Calculated properties

Task: estimate the rVV10 result for SnPtS2Se2 [P-6m2].
Answer: density of states within about 0.2 eV of the Fermi level 0.472 states/eV per atom

Task: estimate the optB88-vdW result for Au2InAl3 [P-4m2].
Answer: density of states within about 0.2 eV of the Fermi level 0.295 states/eV per atom

Task: estimate the vdW-DF-cx result for cubic Cr₃V [Fm3̄m, cubic].
Answer: density of states within about 0.2 eV of the Fermi level 0.535 states/eV per atom and mean Fermi velocity 5.235 10⁵ m/s

Q: What does HSE06 hybrid DFT give for NiCu2In [P4/mmm]?
A: The density of states within about 0.2 eV of the Fermi level is 0.327 states/eV per atom and the mean Fermi velocity is 8.687 10⁵ m/s.

Task: estimate the HSE06 hybrid DFT result for hexagonal ZnTi₂ [P6₃/mmc, hexagonal] (remark: doubtful: a missing or small moment may come from starting with too little spin, or none).
Answer: density of states within about 0.2 eV of the Fermi level 1.120 states/eV per atom, shear modulus (Hill average) 47.81 GPa, Young's modulus (Hill average) 126.7 GPa, elastic constant C11 184.1 GPa, elastic constant C12 132.9 GPa and elastic constant C13 55.40 GPa

Task: estimate the DFT (PBEsol) result for RhNiSb [P4/nmm].
Answer: density of states within about 0.2 eV of the Fermi level 0.166 states/eV per atom, shear modulus (Hill average) 47.29 GPa, Young's modulus (Hill average) 130.8 GPa, elastic constant C11 230.3 GPa, elastic constant C12 166.4 GPa and elastic constant C13 149.7 GPa

Task: estimate the r2SCAN meta-GGA result for Ir2CuZn [P4mm] (+1.5% uniaxial strain along [100], other dimensions held).
Answer: density of states within about 0.2 eV of the Fermi level 0.715 states/eV per atom, mean Fermi velocity 3.629 10⁵ m/s, energy relative to the unstrained cell 3.855 meV/atom and uniaxial stress, positive in tension 5.797 GPa

Task: estimate the HSE06 hybrid DFT result for trigonal ReSeTe [P3m1, trigonal].
Answer: density of states within about 0.2 eV of the Fermi level 0.611 states/eV per atom and mean Fermi velocity 4.265 10⁵ m/s

Task: estimate the HISS result for orthorhombic CuAu₂Pt [Cmmm, orthorhombic].
Answer: density of states within about 0.2 eV of the Fermi level 0.240 states/eV per atom and mean Fermi velocity 9.819 10⁵ m/s

Task: estimate the DFT (PBEsol) result for trigonal GaIn₂La₃ [P3̄m1, trigonal] (+0.75% uniaxial strain along [11-20]).
Answer: density of states within about 0.2 eV of the Fermi level 0.628 states/eV per atom, energy relative to the unstrained cell 0.297 meV/atom and uniaxial stress, positive in tension 0.430 GPa

Task: estimate the r2SCAN meta-GGA result for hexagonal GaNiLu [P6̄m2, hexagonal] (on the lattice of LaNiGa).
Answer: density of states within about 0.2 eV of the Fermi level 0.768 states/eV per atom, mean Fermi velocity 5.304 10⁵ m/s and largest spin moment on one atom 0.000 μB

Q: What does r2SCAN meta-GGA give for tetragonal Cu₂GeS₄ [I4̄2m, tetragonal]?
A: The density of states within about 0.2 eV of the Fermi level is 0.839 states/eV per atom.

Q: What does mBEEF give for cubic Cu₄InEr [F4̄3m, cubic] (on the lattice of ErAuCu4)?
A: The density of states within about 0.2 eV of the Fermi level is 0.985 states/eV per atom, the spin polarisation near the Fermi level is -87.62 % and the largest spin moment on one atom is 2.620 μB.

Task: estimate the HSE06 hybrid DFT result for LaYGeSe [R3m].
Answer: density of states within about 0.2 eV of the Fermi level 0.131 states/eV per atom

Task: estimate the HSE06 hybrid DFT result for tetragonal RhRuBaP₂ [I4̄m2, tetragonal].
Answer: density of states within about 0.2 eV of the Fermi level 0.264 states/eV per atom, shear modulus (Hill average) 57.65 GPa, Young's modulus (Hill average) 145.4 GPa, elastic constant C11 235.0 GPa, elastic constant C12 85.99 GPa and elastic constant C13 49.84 GPa

Q: What does DFT (PBEsol) give for tetragonal Mo₃Nb₂ [I4/mmm, tetragonal]?
A: The density of states within about 0.2 eV of the Fermi level is 0.537 states/eV per atom, the shear modulus (Hill average) is 96.16 GPa, the Young's modulus (Hill average) is 254.6 GPa, the elastic constant C11 is 430.1 GPa, the elastic constant C12 is 146.1 GPa and the elastic constant C13 is 148.9 GPa.